LaSr3O4 [P4/mmm, No. 123], temperature: 300
functional: Boltzmann equation in PET-MAD, on a structure that the potential relaxed and DFT didn't
mean relative phonon linewidth at room temperature (BTE, machine-learning potential): 3.80 %
coherence (tunnelling) conductivity normalised to total κL at room temperature (BTE, MLIP force constants): 5.00 %
proportion of heat-carrying phonon scattering due to 4-phonon interactions at room temperature (Peierls-Boltzmann equation, machine-learning force field): 10.0 %
MFP below which phonons contribute 50% of κ_lat at room temperature (ML potential, BTE): 50.2 nm

Sn3PbO8 [P2, No. 3]
functional: r2SCAN+rVV10
crystal density: 7.84 g cm⁻³
E_compound − E_competing phases: 19 meV per atom
cohesive energy: 4.73 eV atom⁻¹

AlLaN2 [P212121, No. 19]
functional: GGA-PBEsol
calculated electronic band gap: 2.1 eV

OsPaSb [F-43m, No. 216]
functional: r²SCAN
shear modulus μ: 53 GPa
E-modulus: 143 GPa

face-centered cubic Ir, (331) surface plane
functional: r²SCAN
surface energy γ: 3.0 J/m^2

HfMgCu2O4 [P2/m, No. 10]
functional: r²SCAN
enthalpy of formation: -2.3 eV atom⁻¹

Al3Li2KAsP3 [Imm2, No. 44]
functional: r2SCAN+rVV10
B0: 48 GPa

Cu2HfTe3 [C2/m]
functional: HSE
calculated electronic band gap: 0.3 eV

ordered TaGe0.25Si1.75 [C2, No. 5]
functional: GGA-PBEsol
enthalpy of formation: -0.5 eV atom⁻¹

Be2CuBS4 [P-42m, No. 111]
functional: HSE
calculated electronic band gap: 2.6 eV

Sn2Na2S3 [Cm, No. 8], (021) surface plane
functional: r²SCAN
surface energy γ: 0.4 J/m^2

Sc3C4 [Immm]
functional: r²SCAN
net spin moment: 0.0 μ_B/atom

Ru2NbTi [Fm-3m, No. 225], (221) surface plane
functional: r²SCAN
work function Φ: 4.0 eV

ZnTi6Mg2 [I4/mmm, No. 139], spin-orbit: if heavy
functional: isotropic Eliashberg theory in r2SCAN
isotropic Eliashberg Tc (r2SCAN, SOC-corrected where applicable): 3.4 K

SnCa2GeTe4 [Cmmm, No. 65], start: r²SCAN, carriers: holes
functional: G₀W₀@r2SCAN, with spin-orbit coupling where it matters, averaged at 300 K, over all directions
⟨mh*⟩ (G₀W₀): 0.08 m_0

In5Te4Br [I4/mmm, No. 139]
functional: r²SCAN
net spin moment: 0.0 μ_B/atom

Nb3GaS6 [Cm, No. 8]
functional: HSE
enthalpy of formation: -1.1 eV atom⁻¹

Ta2Li2TeSe3 [P3m1, No. 156]
functional: r²SCAN
crystal density: 8.02 g cm⁻³
E_compound − E_competing phases: 41 meV per atom
cohesive energy: 4.62 eV atom⁻¹

MoO2H [Pmn21, No. 31], temperature: 300
functional: r2SCAN+U
remark: without scattering by spins
maximum directional κL at room temperature from the r2SCAN+U phonon Boltzmann transport equation: 38.48 W/mK
average lattice thermal conductivity of the isotopically pure crystal at room temperature (BTE, r2SCAN+U): 39.65 W/mK
κph,a (300 K, r2SCAN+U BTE): 36.04 W/mK
b-axis κL at room temperature from the phonon BTE with r2SCAN+U: 34.38 W/mK
κL along c at room temperature (r2SCAN+U, phonon BTE): 38.48 W/mK

BeAlAsTe [R3m], (11-23) surface
functional: r²SCAN
remark: may be polar
surface energy γ: 0.8 J/m^2

CdAsP [P4122, No. 91]
functional: r²SCAN
enthalpy of formation: -0.2 eV atom⁻¹

2H-TaLiSe2 [P63/mmc, No. 194], temperature: 300, bands: hse06, carriers: holes, doping: 19
functional: strained cells' stresses (r2SCAN)
longitudinal modulus CL as entered in AMSET: 146 GPa

MgAl3SiAs5 [C2221]
functional: r²SCAN
enthalpy of formation: -0.5 eV atom⁻¹

Mo3Sn2O8 [P63mc, No. 186], temperature: 300
functional: Boltzmann equation in PET-MAD, on a structure that the potential relaxed and DFT didn't
MLIP-BTE ⟨κ_lat⟩ at room temperature: 5.48 W/mK
average isotopically pure lattice thermal conductivity at room temperature (BTE, machine-learning potential): 5.68 W/mK
mean relative phonon linewidth at room temperature (BTE, machine-learning potential): 1.56 %
coherence (tunnelling) conductivity normalised to total κL at room temperature (BTE, MLIP force constants): 4.52 %
proportion of heat-carrying phonon scattering due to 4-phonon interactions at room temperature (Peierls-Boltzmann equation, machine-learning force field): 4.3 %
MFP below which phonons contribute 50% of κ_lat at room temperature (ML potential, BTE): 43.3 nm